DFT results

[rev-vdW-DF2//r2SCAN+rVV10] amorphous SiO2 with 4.1 OH per nm², bis(dimethylamino)dimethylsilane adsorbed, 1.45 nm² cell (remark: not checked against measurements; one patch of a glass that a learned potential made; the slab has a lower form): non-dissociative adsorption energy (negative if bound) = -1.23 eV
[r2SCAN+rVV10] bare Ru(0001), butanal adsorbed, 1.01 nm² cell: non-dissociative adsorption energy (negative if bound) = -1.67 eV
[rev-vdW-DF2//r2SCAN+rVV10] amorphous Si₃N₄, surface groups: 4.3 NH₂/nm² + 4.3 NH/nm², MoCl5 adsorbed on a full inhibitor layer of 2,2,6,6-tetramethyl-3,5-heptanedione (enol) (bound by Hthd + NH2* → C11H19O2* + NH3; 1.7 per nm²), less one molecule per cell,, slab cell with a surface area of 1.16 nm² (remark: not checked against measurements; one patch of a glass that a learned potential made; the adsorbed precursor is ionized, so this holds only at about one per cell; the reference layer relaxed to a lower form; the slab has a lower form): non-dissociative adsorption energy (negative if bound) = -0.98 eV
[rev-vdW-DF2//r2SCAN+rVV10] clean W(110) surface, (cyclopentadienyl)tris(dimethylamido)hafnium adsorbed on a full inhibitor layer of octylphosphonic acid (bound by OctPO3H2 → PC8H18O3* + ½ H2; 5.4 per nm²), less one molecule per cell,, slab cell with a surface area of 1.48 nm² (remark: not checked against measurements; the reference layer relaxed to a lower form): non-dissociative adsorption energy (negative if bound) = -0.62 eV
[rev-vdW-DF2//r2SCAN+rVV10] clean Mo(110) surface, Mo(CO)6 adsorbed on a full inhibitor layer of (dimethylamino)trimethylsilane (bound by SiMe3(NMe2) → SiC5H14N* + ½ H2; 2.0 per nm²), slab cell with a surface area of 1.54 nm² (remark: not checked against measurements; it binds more strongly between the inhibitors; its electronic state is in doubt): non-dissociative adsorption energy (negative if bound) = -0.26 eV
[ωB97M-V//r2SCAN+rVV10] a-Al₂O₃ with an OH site density of 7.2 sites/nm², Mo(CO)6 adsorbed on a full inhibitor layer of hexanethiol (bound by HexSH + OH* → C6H13S* + H2O; 4.5 per nm²), less one molecule per cell,, slab cell with a surface area of 1.11 nm² (remark: not checked against measurements; one patch of a glass that a learned potential made; the slab has a lower form): non-dissociative adsorption energy (negative if bound) = -0.59 eV
[rev-vdW-DF2//r2SCAN+rVV10] bare TiN(100), TiCl4 adsorbed on a full inhibitor layer of acetylacetone (enol) (bound by Hacac → C5H7O2* + ½ H2; 3.4 per nm²), 1.78 nm² cell (remark: not checked against measurements; the adsorbed precursor is ionized, so this holds only at about one per cell): non-dissociative adsorption energy (negative if bound) = -0.78 eV
[r2SCAN+rVV10] a-HfO₂ with an OH site density of 6.7 sites/nm², H2 adsorbed on a full inhibitor layer of butanethiol (bound by BuSH + OH* → C4H9S* + H2O; 3.3 per nm²), slab cell with a surface area of 1.19 nm² (remark: this method missed its lab check on layers' densities and losses; one patch of a glass that a learned potential made): non-dissociative adsorption energy (negative if bound) = -0.02 eV